Calculated properties

| crystal | space group | case | method | volume [Å³ per atom] |
|---|---|---|---|---|
| SnSi3Ge4 | P3m1 | -1% biaxial strain in the (11-20) plane | PET-OMat-S (machine-learned potential) | 23.5 |
| Ge4TeSe3 | R3m | - | MS2 | 23.2 |